Computed values

r²SCAN+rVV10 gives H-passivated Si$_{0.5}$Ge$_{0.5}$(100)-2×1 (1 H/dimer atom) at an added O coverage of 13.1 atoms nm⁻² (surface area of 1.23 nm² per cell) (remark: a rebuilt layer, which a real surface needn't reach; from a provisional projection; one random arrangement of the alloy) an initial average ICOHP of the back bonds to germanium and silicon left intact by the modification, for surface silicon that binds 2 of the introduced oxygen atoms of -5.44 eV and a mean back-bond ICOHP after the modification step for surface silicon bearing 2 added O (intact bonds to germanium and silicon only) of -5.55 eV.